Task: estimate the MACE-MPA-0 (machine-learned potential) result for KSbO2 (R-3m).
Answer: bulk modulus 72 GPa

Task: estimate the optB88-vdW result for HgSiNBi (P3m1).
Answer: bulk modulus 50 GPa